At the transition-state theory on HSE06-D3(BJ)//r2SCAN+rVV10 with a ωB97M-V cluster correction level, the etch step (*O)3SiF + HF(g) + iPrOH(g) → (*O)2SiF2 + *OH + CH3(CH(CH3)(OH))(g) (HF breaking the Si-O back bond, with iPrOH as the proton's relay) on OH-functionalized amorphous SiO2 at 4.1 OH/nm² (at the Si atom initially bonded to one F (1.58 Å) and three O (1.60, 1.61, 1.63 Å), 1.61 Å bond cleaved, 1.45 nm² surface cell) (remark: r2SCAN+rVV10 missed its lab check on barriers; one patch of a glass that a learned potential made; one site of one small amorphous model; the reference surface relaxed to a lower form; the surface is metastable, as it has a lower form) shows a log10 of the rate constant of crossing the barrier in s⁻¹ (from the adsorbed state, 25 °C) of -2.7, a log10 of the rate constant of crossing the barrier in s⁻¹ (from the adsorbed state, 250 °C) of 3.6 and a log10 of the rate constant of crossing the barrier in s⁻¹ (from the adsorbed state, 600 °C) of 7.0.
According to DFT (PBEsol), perovskite SrTiO3 ((001) film clamped to the lattice of BaSnO3, space group Ima2, pseudocubic axes a ≤ b, single domain at 0 K and fixed strain) (remark: the same calculation in r2SCAN+rVV10 missed its lab check; the cell is polar, so this may be a frozen ferroelectric's response; omits the quantum motion that keeps real SrTiO3 non-polar) has a permittivity between fields of ±1 MV/cm (normal to the film) of 38.5, a polarization induced by 1 MV/cm (normal to the film) of 3.32 μC/cm² and an energy density stored at 1 MV/cm (normal to the film) of 1.65 J/cm³.